First-principles data

| Compound | Symmetry | System | Theory | Remark | Result |
|---|---|---|---|---|---|
| bare, unpassivated (001) surface of the C54 polymorph of TiSi2 | - | N atom (in C12H29N3Ta; bonded to 2 C and Ta) of reacted Ta(NtBu)(NEt2)3 (split into C12H29N3Ta (on Si and Ti) and C4H10N (on Si and Ti)), coverage 0.64 × 10¹⁴ cm⁻² | PBEsol ΔSCF on r2SCAN+rVV10 geometries | not checked against measurements; the thin slab distorts; the surface is metastable, as it has a lower form; other products may be lower | core-level N 1s binding-energy shift (relative to N bonded to 2 C and Ta in gaseous Ta(NtBu)(NEt2)3, after adding the adsorbate-free surface's work function) -0.87 eV |
| TMS-functionalized α-cristobalite SiO2(101) with 2.4 O-TMS and 2.4 OH per nm² | - | O atom (in a molecule with no bond to the surface; bonded to H and C; donating an H bond to O) of intact adsorbed acetic acid, coverage 0.61 × 10¹⁴ cm⁻² | PBEsol ΔSCF on r2SCAN+rVV10 geometries | not checked against measurements; one of several forms of this termination; at best metastable, as a reacted form is lower | O 1s core-level shift (CLS) from the O with H and C as bonded neighbors in an isolated AcOH molecule -1.61 eV |
| P21/c HfO2 | - | film constrained in plane to the (111) net of the polar phase, biaxially strained by +3%, in its own energetically favored orientation | DFT-LDA | not checked against measurements | shortest lattice parameter of the pseudocubic cell 4.908 Å; bpc (apc ≤ bpc ≤ cpc) 5.072 Å; length of the longest pseudocubic cell edge 5.284 Å |
| a-Si3N4 surface bearing 4.3 NH2 groups and 4.3 NH groups per nm² | - | reaction N-H* + Hf(NMe2)4 → N-Hf(NMe2)3* + HNMe2 (Hf(NMe2)4 = tetrakis(dimethylamido)hafnium) at a full inhibitor layer of hexafluoroacetylacetone (enol) (bound by Hhfac + NH2* → C5HO2F6* + NH3; 1.7 per nm²), less one molecule per cell,, cell footprint 1.16 nm² | HSE06-D3(BJ)//r2SCAN+rVV10 | not checked against measurements; its edge-sharing tetrahedra may be unusually reactive; one patch of a glass that a learned potential made; the slab has a lower form | apparent barrier (transition state vs. separated reactants) -0.53 eV; activation energy Ea referenced to the adsorbed state 0.53 eV; inhibitor-induced shift in transition-state energy (inhibited minus uninhibited surface, each at its best site) 0.40 eV; reaction energy before product desorption, relative to the separated reactants -1.42 eV; reaction energy to the fully separated products, referenced to the separated reactants -0.89 eV |
| F in place of O in the a-SiO2 stack between TiN(001) electrodes, with an added 1.7 O/nm² | - | mixed Si/Ti site (2 Si, 1 Ti), 2.0 Å from the electrode's outermost plane at interface 1, 8.6×10¹³ cm⁻² | GGA-PBEsol | one site in one model | number of electrons transferred from the defect to the electrode (Bader) -0.46; net Bader charge of the F atom -0.87 e |
| otherwise hydrogen-covered silicon (001)-(2×1) surface with a germanium top layer | - | reaction SiHCl* → Si* + HCl(g) (elimination from an adsorbed fragment; the group's Cl leaves with one of its own H atoms) bridging neighbouring atoms of two dimers in one row (Ge and Ge), cell cross-section 2.36 nm² parallel to the surface | rev-vdW-DF2//r2SCAN+rVV10 | not checked against measurements | E_rxn to fully separated products 1.83 eV; reaction energy with products still adsorbed 1.66 eV; desorption energy of the gas-phase product 0.17 eV |
| amorphous Al2O3 film surface with an areal OH density of 7.2/nm² | - | Mo(CO)6 adsorbed on a full inhibitor layer of butylamine (bound by BuNH2 + OH* → C4H10N* + H2O; 3.6 per nm²), A = 1.11 nm², P = 10 Pa | transition-state theory on ωB97M-V//r2SCAN+rVV10 | not checked against measurements; one patch of a glass that a learned potential made; the slab has a lower form; with estimated vibrations | log10 of the fractional coverage of physisorbed or chemisorbed intact molecules in equilibrium with the gas at 250 °C, not counting reactions -7.3 |
| La-doped antipolar orthorhombic Pbca Hf0.5Zr0.5O2 with 6.25% La on the cation sites and 1.56% charge-compensating O vacancies on the O sites | - | polar-phase (001) in-plane lattice, ε∥ = -3%, this phase in its lowest-energy epitaxial orientation, single quasirandom Hf15Zr15La2O63 supercell | GGA-PBEsol | not checked against measurements | ΔE relative to the polar Pca2_1 film -71.0 meV per formula unit |
| Σ87 (11 -7 2)[11-2] symmetric tilt grain boundary in bcc Mo | - | - | r2SCAN + Landauer transport | this method missed its lab check; may not be converged | AR 0.840 fΩ m²; electron reflection coefficient R (mean) 50.1 %; Landauer conductance per unit area 0.5960 ×10¹⁵ S/m² |
| orthorhombic-phase Hf0.5Zr0.5O2 layer contacted on both sides by W(001), with oxygen added at 6.0 atoms nm⁻² | - | Zr atom (bonded to 7 O at 2.08 to 2.60 Å; 3.4 Å from the defect's centre; 2.9 Å into the orthorhombic Hf0.5Zr0.5O2 from the electrode's outer plane that the polarization points towards) at H on O's site (1.1 Å outside the electrode's outer plane that the polarization points towards) in a stack | r2SCAN ΔSCF | atoms' shifts narrowly missed their lab check; one small model of the interface; the stack has a lower, rebuilt form; includes a wider rearrangement of the stack; a final state screened by an electron from the metal, up to 1 eV under the poorly screened one; the oxide's binding energies are probably too high | Zr 3d BE shift vs. ZrF4(g) (solid from EF, gas from E_vac) -9.64 eV |
| Ru | P6_3/mmc, #194 | freestanding 0.41-nm-thick (11-20)-oriented thin film, 3-layer slab | RPBE on rescaled r2SCAN geometries | this method missed its lab check on elements' work functions | work function Φ 4.26 eV |
| wurtzite AlN with Ga on 66.7% of the cation sites | - | stress-free, one quasi-random Ga32Al16N48 cell, single domain | DFT-LDA | not checked against measurements | e33 piezoelectric coefficient 1.02 C/m²; e31 piezoelectric coefficient -0.52 C/m²; e15 piezoelectric coefficient -0.35 C/m²; thin-film piezoelectric stress constant e31,f (clamped) -0.78 C/m² |